DFT results

| Compound | Symmetry | Theory | Remark | net magnetic moment μ [μB per atom] |
|---|---|---|---|---|
| GaMn4Cu7SrGe3Se16 | P1 | DFT-HSE06 | - | 0.00 |
| CuGaSeS | I212121 | r2SCANh | - | 0.00 |
| beta-KrF2 | - | r2SCAN+rVV10 | - | 0.00 |
| CuAu-I ordered InGaAs2 | P-4m2 | r2SCAN+rVV10 | - | 0.00 |
| Sc2ZrTaOs3Ir | Pmm2 | DFT-r2SCAN | - | 0.00 |
| KVB2O6 | Cmc21 | DFT-r2SCAN | - | 0.00 |
| NiMoPS2 | P3m1 | DFT-r2SCAN | the magnetic order is undecided | 0.08 |
| InNiCu2 | Cmcm | DFT-r2SCAN | - | 0.00 |
| Mo2Ti | Cmmm | DFT-r2SCAN | - | 0.00 |
| PbPoO3 | P2_1/c | DFT-r2SCAN | - | 0.00 |
| Hf5RbN6 | R-3m | DFT-r2SCAN | - | 0.00 |
| Al3Rb6H4F11 | Pmm2 | DFT-r2SCAN | - | 0.00 |
| cubic perovskite MoNaO3 | - | r2SCAN+rVV10 | the magnetic order is undecided | 0.03 |
| CeBC | Cmcm | DFT-r2SCAN | - | 0.00 |
| AlBiO3 | R-3 | vdW-DF3-opt2 | - | 0.00 |
| GeSi3 | R-3m | DFT-r2SCAN | - | 0.00 |